Computed values

Calculations on BiSiTe3 (space group P-31m) with G0W0 from r2SCAN (with r2SCAN's spin-orbit coupling added) yield a computed lowest direct energy gap at the G0W0 level including spin–orbit interaction of 0.62 eV and a computed offset of the smallest direct gap above the band gap in G0W0 with SOC of 0.00 eV.
With G0W0 from r2SCAN (with r2SCAN's spin-orbit coupling added), we obtain for Cd2Nb2O7 (cadmium pyroniobate) (space group Fd-3m) a computed lowest direct energy gap at the G0W0 level including spin–orbit interaction of 3.99 eV and a computed offset of the smallest direct gap above the band gap in G0W0 with SOC of 0.40 eV.
With G0W0 from r2SCAN (with r2SCAN's spin-orbit coupling added), we obtain for Cd2ZnS3 (space group Cmc21) a computed lowest direct energy gap at the G0W0 level including spin–orbit interaction of 2.75 eV and a computed offset of the smallest direct gap above the band gap in G0W0 with SOC of 0.00 eV.
With G0W0 from r2SCAN, we obtain for C2H6P2S6 (space group P21/c) a computed lowest direct energy gap at the G0W0 level including spin–orbit interaction of 3.76 eV and a computed offset of the smallest direct gap above the band gap in G0W0 with SOC of 0.02 eV.